formula  case  functional  remark  result
amorphous oxide of Ga and Zn in the atomic ratio 1:2  Zn atom (bonded to 4 O at 1.93 to 1.96 Å), defect-free, quenched sample 7  r²SCAN with semicore states  such values missed their lab check; a learned potential made the glass  ⁶⁷Zn quadrupole coupling constant (C_Q) 8.6 MHz
GaN(10-10), with one NH2 on each top Ga and one H on each top N  band of the Ga-N stretch of NH2 bonded to Ga (one mode per cell) at the reacting site after the step N-H* + SiMe3(NMe2) → N-SiMe3* + HNMe2, 1.0 nm² cell  PBEsol  not checked against measurements; another conformer than in r2SCAN+rVV10; the product may have lower forms; rough, from few k-points  in-plane IR intensity per cell (x + y) 49 km/mol
amorphous HfSiO4  reaction Si-O + H2S → Si-SH + H-O of one molecule with one Si-O bond, at one 1.61 Å bond picked for a low transition state and for a low product, with the attacked Si bonded to 4 O, and the leaving O to 1 Si and 1 Hf at an angle of 137° to the bond  r²SCAN+rVV10  this method missed its lab check on reaction energies; a learned potential made the glass; other bonds change too; the search is unsure in glasses with a metal; the attacked bond doesn't fully break  G(products) − G(reactants) at 25 °C with each gas at 1 bar 0.43 eV; G(products) − G(reactants) at 400 °C with each gas at 1 bar 1.04 eV; G(products) − G(reactants) at 900 °C with each gas at 1 bar 1.80 eV
amorphous Ga-Zn oxide (Ga:Zn = 5:1)  Ga atom (bonded to 4 O; 3.59 Å from the defect) at interstitial H (charge -1; as H on metal; nearest metals Ga at 1.5 Å, Zn at 2.2 Å, Ga at 2.7 Å, Ga at 3.0 Å and Ga at 3.3 Å)  r2SCAN  not checked against measurements; a learned potential made the glass; usually not the lowest form at this charge; includes a lasting rearrangement of the glass; without the cell's charged background, about 0.2 eV higher per unit of positive charge; with the core hole its sign may differ  initial-state contribution to the Ga 1s binding energy shift from the average over Ga atoms in the defect-free film -0.37 eV; Ga 1s binding energy shift in the initial-state approximation, relative to the same atom without the defect -0.08 eV
a single Rh adatom at a close-packed step of Nb(110)  -  PBEsol  -  d(Nb)_min at the bottom of the step 2.43 angstrom; Bader net atomic charge at the bottom of the step -0.98 e; absolute Hirshfeld spin moment at the foot of the step 0.00 μB
an extra Sn atom in amorphous LaAlO3  charge +2, Fermi level at mid-gap, mean over cells' lowest sites  r2SCAN  not checked against measurements; a learned potential made the glass  incorporation energy with respect to bulk Sn 0.81 eV; solution energy (atomic Sn reference) -2.31 eV
c-boron nitride  nickel substituting for boron, charge 0, spin 3/2, about Td symmetry, nucleus: Ni with 4 N at 1.79 Å, part of the defect and with the most spin  r²SCAN on HSE06 geometries  transition-metal guests' couplings missed their lab check; the orbital term is left out, and may be large  b(⁶¹Ni) (A∥ = a_iso + 2b) 0.00 MHz
fluorinated monoclinic HfO₂(001) with 7.6 × 10¹⁴ bridging F atoms/cm²  Hf atom (bonded to 4 N, and to O and F of the surface) of intact adsorbed Hf(NMe2)4, coverage 0.95 per nm²  r²SCAN+rVV10  one of several forms of this termination; the surface is metastable, as it has a lower form  shortest Hf–N bond length 2.03 angstrom; d_max(Hf–N) 2.33 angstrom; d(Hf–O_surf) 2.16 angstrom; d(Hf–F_surf) 2.40 angstrom; height h above the top non-H atom of the adsorbate-free slab 1.7 angstrom
amorphous 1:2:1 indium-gallium-zinc oxide  nearest metal to an H on metal at an O vacancy holding two H (charge +2)  HSE06 on r²SCAN geometries  such values missed their lab check; a learned potential made the glass; some sites include a lasting rearrangement of the glass  gallium-71 quadrupolar coupling magnitude C_Q averaged across 4 sites where the atom is gallium 18.6 MHz; smallest magnitude of the ⁷¹Ga quadrupole coupling constant C_Q over 4 sites where the metal is Ga 9.7 MHz; max abs(C_Q) of ⁷¹Ga for 4 sites with Ga as that atom 28.5 MHz; 1σ scatter in the magnitude of C_Q(⁷¹Ga) over 4 sites occupied by Ga 9.0 MHz
ZrO₂(-111) (monoclinic, hydroxylated, bridging OH at 4.5 nm⁻²)  C atom (bonded to 2 F and C) of intact adsorbed hexafluorobutadiene, coverage 0.75 per nm²  HSE06 ΔSCF on r²SCAN+rVV10 geometries  not checked against measurements  C 1s binding energy shift relative to C bonded to 2 F and C in gas-phase C₄F₆ -1.88 eV
an O vacancy with added F near the interface of amorphous Al2O3 on β-Ga2O3(-201)  1.4 Å into the amorphous Al2O3 from interface 1  HSE06  one site in one model; a lower structure may be missing; not checked against measurements  binding energy (positive if bound) relative to interstitial F 5.2 Å into the amorphous Al2O3 (Fermi level at the VBM of β-Ga2O3) 3.73 eV; binding energy (positive if bound) relative to interstitial F 5.2 Å into the amorphous Al2O3 (Fermi level at mid-gap of β-Ga2O3) 3.73 eV
sinoite (disilicon dinitride oxide)  complex of phosphorus substituting for silicon and phosphorus substituting for silicon, in its lowest form at each charge  r2SCAN  the pair may not be bound; not checked against measurements  transition level (+2/0) above Ev 2.60 eV; pressure derivative of the (+2/0) level position above the valence-band maximum 49 meV/GPa; pressure coefficient of the (+2/0) transition level relative to the conduction band, as depth below the CBM 18 meV/GPa